According to DFT (PBEsol), SnSi$_{5}$ in #156 has a Hill shear modulus of 46.42 GPa, a VRH Young's modulus of 116.5 GPa, an elastic stiffness constant C$_{11}$ of 142.3 GPa, an elastic stiffness constant C$_{12}$ of 50.51 GPa, an elastic stiffness constant C$_{13}$ of 40.02 GPa and an elastic stiffness constant C$_{33}$ of 166.0 GPa. According to DFT (PBE), BaGeMoO$_{6}$ in #149 has a Hill shear modulus of 34.49 GPa, a VRH Young's modulus of 91.89 GPa, an elastic stiffness constant C$_{11}$ of 191.9 GPa, an elastic stiffness constant C$_{12}$ of 105.4 GPa and an elastic stiffness constant C$_{13}$ of 46.89 GPa. According to SevenNet-l3i5 (machine-learned potential), Ta$_{3}$AlC in #221 has a Hill shear modulus of 73.87 GPa, a VRH Young's modulus of 201.5 GPa, an elastic stiffness constant C$_{11}$ of 453.1 GPa, an elastic stiffness constant C$_{12}$ of 143.2 GPa, an elastic stiffness constant C$_{44}$ of 42.71 GPa and a Poisson's ratio ν$_{H}$ in the Hill approximation of 0.364. At the MACE-MPA-0 (machine-learned potential) level, TaWC in C2/m shows a Hill shear modulus of 115.7 GPa and a VRH Young's modulus of 307.9 GPa.